Calculated properties

Compound	Space group	Case	Theory	Result
HfAs	R3m	zirconium-for-hafnium substitution (site 2 of 2), 1 out of 14	DFT-PBEsol	density of states within about 0.4 eV of the Fermi energy 0.281 states/eV per atom
Cu3AsS4	P-43m	-	DFT (LDA)	density of states within about 0.4 eV of the Fermi energy 0.397 states/eV per atom
Ta4CoP	P4/mcc	neutral H interstitial, 24-atom cell	DFT (LDA)	density of states within about 0.4 eV of the Fermi energy 0.707 states/eV per atom
Ba6NO3F2	C2/m	lanthanum-for-barium substitution (site 2 of 2), 1 out of 18	hybrid DFT (HSE06)	density of states within about 0.4 eV of the Fermi energy 0.213 states/eV per atom
kotulskite (PdTe)	P63/mmc	I substituting for Te, 1 in 16	MGGAC	density of states within about 0.4 eV of the Fermi energy 0.530 states/eV per atom
Ir4Rh	C2/m	platinum-for-rhodium substitution, 1 out of 6	DFT-PBEsol	density of states within about 0.4 eV of the Fermi energy 1.002 states/eV per atom
Mg3ZnAl3Ge2	P31m	neutral magnesium self-interstitial, 27-atom simulation cell	DFT (LDA)	density of states within about 0.4 eV of the Fermi energy 0.341 states/eV per atom
Ca3Y	P4/nmm	neutral calcium vacancy defect (site 1 of 3), 32-atom simulation cell	DFT (r2SCAN)	density of states within about 0.4 eV of the Fermi energy 1.219 states/eV per atom
Cu3Sn	P63/mmc	manganese-for-copper substitution, 16.7% Mn doping	DFT-PBEsol	density of states within about 0.4 eV of the Fermi energy 0.438 states/eV per atom; spin polarization near E_F -25.32 %; M_tot per cell 3.571 Bohr magnetons; largest atomic spin magnetic moment 3.351 Bohr magnetons
Co3N	P6322	Mn substituting for Co, 1 in 18	DFT-PBEsol	density of states within about 0.4 eV of the Fermi energy 1.226 states/eV per atom; spin polarization near E_F -38.09 %; M_tot per cell 15.88 Bohr magnetons; largest atomic spin magnetic moment 2.027 Bohr magnetons
BaSi6	Cmcm	-	DFT (r2SCAN)	density of states within about 0.4 eV of the Fermi energy 0.305 states/eV per atom
Co5IrPd6	Cm	dopants far apart	DFT-PBEsol	density of states within about 0.4 eV of the Fermi energy 1.140 states/eV per atom; spin polarization near E_F -38.54 %; M_tot per cell 23.59 Bohr magnetons; largest atomic spin magnetic moment 2.012 Bohr magnetons; binding energy E_b of the defect pair (negative for attraction) 0.308 eV